First-principles data

HgZnSeTe (C2, no. 5), P1 site ordering, fraction of unlike pairs = 50%
functional: hybrid DFT (HSE06)
crystallographic density Dx: 6.761 g/cm3
mean nearest-neighbour distance: 2.591 Å
cell parameter a: 8.689 Å
lattice parameter b: 12.28 Å
cell parameter along the c axis: 8.702 Å
β (conventional cell): 90.08 °

Ca₄Ir₂TiPtN₄ (Fmmm, no. 69)
functional: DFT (r2SCAN)
crystallographic density Dx: 7.155 g/cm3
mean nearest-neighbour distance: 2.101 Å
cell parameter a: 7.422 Å
lattice parameter b: 7.905 Å
cell parameter along the c axis: 13.35 Å
average distance from the Ti site to its 2 nearest neighbors: 1.899 Å

EuRh2 (Fd-3m), -3.6% biaxial strain in the (001) plane
functional: DFT (PBEsol)
crystallographic density Dx: 11.57 g/cm3
mean nearest-neighbour distance: 2.714 Å
shortest Eu nearest-neighbour distance: 3.024 Å
maximum distance from Eu to its first-shell neighbors: 3.223 Å
lattice strain perpendicular to the (001) planes: 4.463 %

CdZnTe2 (P3m1)
functional: DFT (PBEsol)
crystallographic density Dx: 5.784 g/cm3
mean nearest-neighbour distance: 2.690 Å
cell parameter a: 4.424 Å
cell parameter along the c axis: 22.00 Å
average distance from the Te site to its 4 nearest neighbors: 2.725 Å

CuAl2Se4 (R-3m)
functional: r²SCAN+D3(BJ)
crystallographic density Dx: 4.572 g/cm3
mean nearest-neighbour distance: 2.384 Å
cell parameter a: 3.765 Å
average distance from the Cu site to its 6 nearest neighbors: 2.541 Å

BeSnPBi (Cc, no. 9)
functional: DFT (r2SCAN)
crystallographic density Dx: 6.172 g/cm3
mean nearest-neighbour distance: 2.369 Å
cell parameter a: 8.266 Å
lattice parameter b: 8.270 Å
cell parameter along the c axis: 7.058 Å
β (conventional cell): 124.9 °

Cr₂Ir₃Pt₃ (Fmmm, no. 69)
functional: DFT (r2SCAN)
crystallographic density Dx: 18.45 g/cm3
mean nearest-neighbour distance: 2.715 Å
cell parameter a: 7.671 Å
lattice parameter b: 7.689 Å
cell parameter along the c axis: 7.726 Å
average distance from the Pt site to its 12 nearest neighbors: 2.721 Å

CoAuAgSn₂ (P3m1, no. 156), AFM, alternating (101̄0) planes
functional: DFT (PBEsol)
crystallographic density Dx: 10.74 g/cm3
mean nearest-neighbour distance: 2.666 Å